Crystal, Space group, Theory, Result
Pt₂SnBi, "P6̄m2, No. 187", SevenNet-l3i5 (machine-learned potential), shear modulus (Hill average) 26.10 GPa; Young's modulus (Hill average) 72.80 GPa; elastic constant C11 145.6 GPa; elastic constant C12 102.5 GPa; elastic constant C13 93.65 GPa; elastic constant C33 162.5 GPa
YGaF₆, "Fm3̄m, No. 225", SevenNet-l3i5 (machine-learned potential), shear modulus (Hill average) 37.76 GPa; Young's modulus (Hill average) 99.48 GPa; elastic constant C11 223.6 GPa; elastic constant C12 24.19 GPa; elastic constant C44 17.01 GPa; Poisson's ratio (Hill average) 0.317
Ca₈Zn₆CdIn, "Cmmm, No. 65", PET-MAD-S 1.6 (machine-learned potential), shear modulus (Hill average) 23.49 GPa; Young's modulus (Hill average) 57.87 GPa; highest zone-centre vibration of the computed cell 205.6 cm⁻¹; Poisson's ratio (Hill average) 0.232; longitudinal speed of sound in a polycrystal 4.186 km/s; transverse speed of sound in a polycrystal 2.474 km/s
MnPt₇Ge₂, "I4/mmm, No. 139", MACE-MPA-0 (machine-learned potential), shear modulus (Hill average) 53.00 GPa; Young's modulus (Hill average) 145.1 GPa; elastic constant C11 260.7 GPa; elastic constant C12 174.3 GPa; elastic constant C13 160.0 GPa; elastic constant C33 188.9 GPa
TiSn₄Se₁₀, "P3̄m1, No. 164", optPBE-vdW, shear modulus (Hill average) 15.94 GPa; Young's modulus (Hill average) 39.93 GPa; elastic constant C11 93.98 GPa; elastic constant C12 23.90 GPa; elastic constant C13 10.59 GPa
TiVIn, "I4mm, No. 107", PET-OMat-S (machine-learned potential), shear modulus (Hill average) 36.38 GPa; Young's modulus (Hill average) 97.59 GPa; energy of mixing from V2In and Ti2In in the I4/mmm structure 46.44 meV/atom; Poisson's ratio (Hill average) 0.342; longitudinal speed of sound in a polycrystal 4.742 km/s; transverse speed of sound in a polycrystal 2.327 km/s
LaAuO, "P4/nmm, No. 129", MACE-MPA-0+D3(BJ) (machine-learned potential), shear modulus (Hill average) 37.90 GPa; Young's modulus (Hill average) 101.2 GPa; elastic constant C11 154.4 GPa; elastic constant C12 63.86 GPa; elastic constant C13 81.94 GPa; elastic constant C33 157.3 GPa
CaCoGa₄, "Cmcm, No. 63", SevenNet-0 (machine-learned potential), shear modulus (Hill average) 17.56 GPa; Young's modulus (Hill average) 48.09 GPa; Poisson's ratio (Hill average) 0.369
YFe₂GeP, "I4mm, No. 107", SevenNet-0 (machine-learned potential), shear modulus (Hill average) 43.73 GPa; Young's modulus (Hill average) 116.6 GPa; elastic constant C11 197.7 GPa; elastic constant C12 84.75 GPa; elastic constant C13 89.48 GPa; elastic constant C33 138.9 GPa
NaSr₂Pb₂B₃N₆, "Fmmm, No. 69", PBEsol, shear modulus (Hill average) 41.10 GPa; Young's modulus (Hill average) 105.4 GPa; highest zone-centre vibration of the computed cell 1659 cm⁻¹; Poisson's ratio (Hill average) 0.282; longitudinal speed of sound in a polycrystal 4.863 km/s; transverse speed of sound in a polycrystal 2.679 km/s
ordered Mg₀.₂₅Cd₀.₇₅S, "P4̄3m, No. 215", r2SCAN, shear modulus (Hill average) 17.93 GPa; Young's modulus (Hill average) 48.93 GPa; energy of mixing from CdS and MgS in the F-43m structure 0.681 meV/atom; Poisson's ratio (Hill average) 0.364; longitudinal speed of sound in a polycrystal 4.518 km/s; transverse speed of sound in a polycrystal 2.086 km/s
TiNb₂Sn, "F4̄3m, No. 216", MACE-MPA-0 (machine-learned potential), shear modulus (Hill average) 34.82 GPa; Young's modulus (Hill average) 97.42 GPa; elastic constant C11 185.2 GPa; elastic constant C12 148.6 GPa; elastic constant C44 53.43 GPa; Poisson's ratio (Hill average) 0.399